Calculated properties

compound; symmetry; method; result
Zr5TiIr6; C2/m; r2SCAN meta-GGA; "Im ε_inter at ħω = 0.5 eV 56; Im ε_inter at ħω = 0.75 eV 44; Im ε_inter at ħω = 1 eV 29; Im ε_inter at ħω = 1.25 eV 25; Im ε_inter at ħω = 1.5 eV 24; Im ε_inter at ħω = 2 eV 23"
Ag2AlGeS4; I-4; HSE06 hybrid DFT; calculated direct band gap 0.85 eV
Au2CaZn3; P6/mmm; r2SCAN meta-GGA; density of states at the Fermi level with spin-orbit coupling 0.36 per eV per atom
KPdCr2O8; P-3; r2SCAN shifted to the HSE06 gap; "calculated absorption onset relative to the band gap 0.14 eV; threshold energy for direct absorption of 10 per micrometer 1.87 eV; α_direct at λ = 589 nm 4.1 per μm; ideal solar conversion efficiency of a 0.5 micron thick PV cell without phonon-assisted absorption 21.3 %"
Fe4IrNi; P21/m; r2SCAN meta-GGA; "plasma frequency 3.80 eV; √⟨v_F²⟩ 3.20 ×10⁵ m/s; ρλ 14.3 ×10⁻¹⁶ Ω m²; lowest Drude plasma frequency 3.46 eV; largest intraband plasma frequency 4.18 eV; resistivity–mean free path product along the best axis 11.9 ×10⁻¹⁶ Ω m²"
GeNi5Ti; P4/mmm; r2SCAN meta-GGA; "Ge 4p orbital occupancy per atom 3.3; occupied Ge 4p band center relative to the Fermi level -4.52 eV"
Zn7Ga3; C2/m; r2SCAN meta-GGA; "shear modulus μ 24.4 GPa; elastic modulus (E) 65.8 GPa; Poisson's coefficient ν 0.35; theoretical density 7.05 g/cc; inverse volume compressibility 63.8 GPa; universal anisotropy index (5G_V/GR + KV/KR − 6) 6.9"
CoNb3Se8; Pmm2; r2SCAN+rVV10; "volume magnetization μ0M 0.083 T; DOS spin polarization at EF -66 %"